## clean (110) facet of W, reaction Mo(PhEt)2 → C16H19Mo* + H* (by C-H scission; Mo(PhEt)2 = bis(ethylbenzene)molybdenum) at a full inhibitor layer of acetylacetone (enol) (bound by Hacac → C5H7O2* + ½ H2; 2.7 per nm²), less one molecule per cell,, 1.48 nm² cell, gas at 10 Pa
transition-state theory on r2SCAN+rVV10 results
remark: not checked against measurements; assumes that the H is carried off; with estimated vibrations
lg(r_net / s⁻¹) per site, competing pathways excluded, T = 150 °C: 4.2
lg(r_net / s⁻¹) per site, competing pathways excluded, T = 250 °C: 4.1
lg(r_net / s⁻¹) per site, competing pathways excluded, T = 350 °C: 4.1

## amorphous SiO₂ with 4.1×10¹⁴ OH/cm², reaction O-H* + IMe → O* and (IMe·H)* (IMe = 1,3-dimethylimidazol-2-ylidene), 1.45 nm² cell, gas at 10 Pa
transition-state theory on r2SCAN+rVV10 results
remark: this method missed its lab check on sticking probabilities; no saddle was found; one patch of a glass that a learned potential made; the product can fall back, so it assumes a further step that takes 1 s; the reference surface relaxed to a lower form; the slab has a lower form
lg(r_net / s⁻¹) per site, competing pathways excluded, T = 150 °C: 4.4
lg(r_net / s⁻¹) per site, competing pathways excluded, T = 250 °C: 4.4
lg(r_net / s⁻¹) per site, competing pathways excluded, T = 350 °C: 2.9
lg(r_net / s⁻¹) per site, competing pathways excluded, T = 450 °C: 0.7

## amorphous HfO₂ with 6.7×10¹⁴ OH/cm², reaction O-H* + HfCp(NMe2)3 → O-Hf(C5H5)(NMe2)2* + HNMe2 (HfCp(NMe2)3 = (cyclopentadienyl)tris(dimethylamido)hafnium) at a full inhibitor layer of bis(dimethylamino)dimethylsilane (bound by SiMe2(NMe2)2 + H* → SiC4H12N* + C2H7N; 1.7 per nm²), 1.19 nm² cell, gas at 10 Pa
transition-state theory on rev-vdW-DF2//r2SCAN+rVV10 results
remark: not checked against measurements; a product has no bond to the surface, and might desorb; a surface atom is drawn up, over an unknown barrier; one patch of a glass that a learned potential made; with estimated vibrations
lg(r_net / s⁻¹) per site, competing pathways excluded, T = 150 °C: -25.4
lg(r_net / s⁻¹) per site, competing pathways excluded, T = 250 °C: -22.0
lg(r_net / s⁻¹) per site, competing pathways excluded, T = 350 °C: -19.6

## bare Ru(0001), reaction HfCp(NMe2)3 → C11H22HfN3* + H* (by C-H scission; HfCp(NMe2)3 = (cyclopentadienyl)tris(dimethylamido)hafnium) at a full inhibitor layer of ethanol (bound by EtOH → C2H5O* + ½ H2; 5.7 per nm²), 1.57 nm² cell, gas at 10 Pa
transition-state theory on r2SCAN+rVV10 results
remark: not checked against measurements; a product has no bond to the surface, and might desorb; an unconfirmed saddle; assumes that the H is carried off; the inhibitors move aside, over an unknown barrier; with estimated vibrations
lg(r_net / s⁻¹) per site, competing pathways excluded, T = 150 °C: -16.3
lg(r_net / s⁻¹) per site, competing pathways excluded, T = 250 °C: -14.6
lg(r_net / s⁻¹) per site, competing pathways excluded, T = 350 °C: -13.3

## monoclinic ZrO₂(1̄11), hydroxylated (4.5 bridging OH per nm²), reaction C4H10O3P* + H2 → BuPO3H2 + H* at a full inhibitor layer of butylphosphonic acid (bound by BuPO3H2 + OH* → PC4H10O3* + H2O; 4.5 per nm²), 1.33 nm² cell, gas at 10 Pa
transition-state theory on ωB97M-V//r2SCAN+rVV10 results
remark: r2SCAN+rVV10 missed its lab check on layers' densities and losses; an unconfirmed saddle; other bonds change too; the reference surface relaxed to a lower form; the saddle may be that of another motion; with estimated vibrations
lg(r_net / s⁻¹) per site, competing pathways excluded, T = 150 °C: -33.3
lg(r_net / s⁻¹) per site, competing pathways excluded, T = 250 °C: -26.3
lg(r_net / s⁻¹) per site, competing pathways excluded, T = 350 °C: -21.6
lg(r_net / s⁻¹) per site, competing pathways excluded, T = 450 °C: -18.2

## amorphous Al₂O₃ with 7.2×10¹⁴ OH/cm², reaction Ru(tmm)(CO)3 → Ru(tmm)(CO)2* + CO (Ru(tmm)(CO)3 = tricarbonyl(trimethylenemethane)ruthenium) at a full inhibitor layer of butylphosphonic acid (bound by BuPO3H2 + OH* → PC4H10O3* + H2O; 5.4 per nm²), 1.11 nm² cell, gas at 10 Pa
transition-state theory on HSE06-D3(BJ)//r2SCAN+rVV10 results
remark: not checked against measurements; a structure isn't fully relaxed; a surface atom is drawn up, over an unknown barrier; from a constrained structure, not a true saddle; one patch of a glass that a learned potential made; the final products' energy is unknown; the reference layer relaxed to a lower form; the slab has a lower form; with estimated vibrations
lg(r_net / s⁻¹) per site, competing pathways excluded, T = 150 °C: -183.6
lg(r_net / s⁻¹) per site, competing pathways excluded, T = 250 °C: -148.6
lg(r_net / s⁻¹) per site, competing pathways excluded, T = 350 °C: -124.8

## amorphous Si3N4 with 4.3 NH2 and 4.3 NH per nm², reaction N-H* + HfCl4 → N-HfCl3* + HCl at a full inhibitor layer of 2,2,6,6-tetramethyl-3,5-heptanedione (enol) (bound by Hthd + NH2* → C11H19O2* + NH3; 1.7 per nm²), 1.16 nm² cell, gas at 10 Pa
transition-state theory on r2SCAN+rVV10 results
remark: not checked against measurements; a higher saddle may lie on the way; its edge-sharing tetrahedra may be unusually reactive; one patch of a glass that a learned potential made; the slab has a lower form; with estimated vibrations
lg(r_net / s⁻¹) per site, competing pathways excluded, T = 150 °C: -28.2
lg(r_net / s⁻¹) per site, competing pathways excluded, T = 250 °C: -23.2
lg(r_net / s⁻¹) per site, competing pathways excluded, T = 350 °C: -19.7

## amorphous Ta2O5 with 4.7 OH per nm², reaction Ru(tmm)(CO)3 → Ru(tmm)(CO)2* + CO (Ru(tmm)(CO)3 = tricarbonyl(trimethylenemethane)ruthenium) at a full inhibitor layer of acetic acid (bound by AcOH + OH* → C2H3O2* + H2O; 3.9 per nm²), less one molecule per cell,, 1.27 nm² cell, gas at 10 Pa
transition-state theory on ωB97M-V//r2SCAN+rVV10 results
remark: not checked against measurements; from a constrained structure, not a true saddle; one patch of a glass that a learned potential made; other bonds change too; the slab has a lower form; with estimated vibrations
lg(r_net / s⁻¹) per site, competing pathways excluded, T = 150 °C: -9.4
lg(r_net / s⁻¹) per site, competing pathways excluded, T = 250 °C: -7.6
lg(r_net / s⁻¹) per site, competing pathways excluded, T = 350 °C: -6.5